According to r²SCAN, the neutral O interstitial in CdZn₇S₇Se (P3m1, no. 156) (48-atom supercell, referenced to the pure elements) has an energy of formation of 0.01 eV.
At the HSE level, the (110) surface of MnIr4 (I4/m) (4.2 Å film) (remark: not the ground state) shows a magnetic moment of 0.67 μB per atom.
At the GGA-PBEsol level, Cd substituting for V in LaVO4 (P21/c) (1 in 4) shows a substitution energy E_sub of 11.35 eV.
According to LDA, a Rb₃AuSn₄(001) slab (Pmmn, no. 59) (film thickness 13.1 Å) (remark: doubtful: the gap is so narrow that the bands may be crossed or inverted) has a calculated minimum vertical band gap of 0.342 eV.
According to r²SCAN, a Hf₅MnSb₂(101) slab (I4/mcm, no. 140) (film thickness 4.9 Å) has a N(E) within ~0.2 eV of EF of 0.817 states/eV per atom, a spin polarization near EF of -12.65 % and a maximum spin magnetic moment on a single atom of 0.470 Bohr magnetons.
At the r²SCAN level, a BaCa₂Mg₂In₂(112̄0) slab (R3̄m, no. 166) (film thickness 10.2 Å) shows a specific surface energy of 0.72 J m-2.
According to r²SCAN+D3(BJ), a substitutional Te impurity at the Se site in V₂Se (P4/nmm, no. 129) (1/8 substitution) has a cell parameter a of 3.139 Å, a cell parameter along the c axis of 9.662 Å, an average nearest-neighbor distance at the 5-coordinate dopant site of 2.725 Å and a change in cell volume per atom of 2.577 %.
According to GAM, a neutral vacancy on the Rh sublattice (12-fold site) in YRh₃P (I4mm, no. 107) (25-atom supercell, referenced to the pure elements) (remark: doubtful: it includes the strain energy of another functional's geometry) has an energy of formation of 2.02 eV.
According to PBEsol+DMFT, NaBTiO₄ (I4̄, no. 82) has a largest persistent d-electron local moment in the paramagnet of 0.000 Bohr magnetons and a largest equal-time local magnetic moment of any d shell of 1.217 Bohr magnetons.
At the HISS level, a Ga₃NAsSb(100) slab (Imm2, no. 44) (film thickness 5.6 Å) shows a conduction band minimum below the vacuum level of 4.53 eV.
At the HISS level, a Hf₂Zr₂VN₅(100) slab (C2/m, no. 12) (film thickness 13.7 Å) (remark: doubtful: it includes the strain energy of another functional's geometry) shows a specific surface energy of 3.07 J m-2.
According to LDA, the (110) surface of LuAu4 (I4/m) (14.1 Å film) has an E_vac − EF of 5.20 eV.
According to GGA-PBEsol, a neutral vacancy on the Zn sublattice in Hf₅ZnSb₃ (P6₃/mcm, no. 193) (36-atom supercell, referenced to the pure elements) has an energy of formation of 1.40 eV.
According to r²SCAN, the neutral H interstitial in Cd₆HgTe₇ (P1, no. 1) (28-atom supercell) has a max. displacement of host atoms of 0.570 Å.
At the LDA level, Chevrel-phase SrMo₆Se₈ shows a N(E) within ~0.4 eV of EF of 0.401 states/eV per atom.
According to r²SCAN, a SrCa₄Mg(101) slab (P4/mmm, no. 123) (film thickness 11.6 Å) has an E_vac − EF of 2.80 eV.
According to BEEF-vdW, a neutral B interstitial in SrNiGa3 (I4mm) (25-atom cell) has a N(E) within ~0.4 eV of EF of 0.434 states/eV per atom.
According to HSE12, WMo₂STe₄Se (Cm, no. 8) has a calculated energy band gap of 1.50 eV.
According to r²SCAN+D3(BJ), K4In4As3P (P1) has a hole effective mass mh* harmonically averaged over directions of 0.816 m0 and a mixing enthalpy with respect to C2/m KInP and C2/m KInAs of 1.134 meV per atom.
According to r²SCAN+rVV10, a substitutional Fe impurity at the Ni site (site 2 of 7) in PdNi₇Ge₄ (Pm, no. 6) (1/14 substitution) has a N(E) within ~0.4 eV of EF of 0.470 states/eV per atom.
At the HSE06+D3 level, an ultrathin sheet of GeSSe (P2₁/c, no. 14) (1-layer slab) shows a conduction band minimum below the vacuum level of 3.33 eV.
According to PET-OMat-S (machine-learned potential), a substitutional Al impurity at the Si site in dihafnium silicide (I4/mcm, no. 140) (1/8 substitution) has a substitution energy E_sub of 1.32 eV.
At the r²SCAN level, a neutral vacancy on the N sublattice in AcZn₂VN₄ (I4̄2m, no. 121) (32-atom supercell) shows a M_tot per cell of 1 Bohr magnetons and a maximum spin magnetic moment on a single atom of 0.224 Bohr magnetons.
According to GGA-PBEsol, Rb₂PuCl₆ (P3̄m1, no. 164) has a magnetic moment of 0.44 μB per atom.